## CO2 adsorbed on the Al-terminated RuAl(100) surface
r²SCAN+rVV10//rev-vdW-DF2 results
remark: the same calculation in rev-vdW-DF2 missed its lab check on binding energies
harmonic free energy of adsorption at 10 Pa (200 °C): -0.57 eV
harmonic free energy of adsorption at 10 Pa (300 °C): -0.31 eV
harmonic free energy of adsorption at 10 Pa (400 °C): -0.06 eV

## Ir(C2H4)2Cp adsorbed on Ir(211)
rev-vdW-DF2 results
remark: this method missed its lab check on binding energies; some starts fell apart, so it may be short-lived
harmonic free energy of adsorption at 10 Pa (200 °C): -2.18 eV
harmonic free energy of adsorption at 10 Pa (300 °C): -1.84 eV
harmonic free energy of adsorption at 10 Pa (400 °C): -1.51 eV

## BHBr2 adsorbed on the Mo(111) surface
rev-vdW-DF2 results
remark: this method missed its lab check on binding energies
harmonic free energy of adsorption at 10 Pa (200 °C): -1.64 eV
harmonic free energy of adsorption at 10 Pa (300 °C): -1.38 eV
harmonic free energy of adsorption at 10 Pa (400 °C): -1.13 eV

## cyclo[C(CH2CH3)CH2CH2CH2CH] adsorbed on the Ni-terminated (100) surface of δ-Ni2Si (lattice axes b < a < c)
r²SCAN+rVV10//rev-vdW-DF2 results
remark: the same calculation in rev-vdW-DF2 missed its lab check on binding energies
harmonic free energy of adsorption at 10 Pa (200 °C): -0.50 eV
harmonic free energy of adsorption at 10 Pa (300 °C): -0.21 eV
harmonic free energy of adsorption at 10 Pa (400 °C): 0.08 eV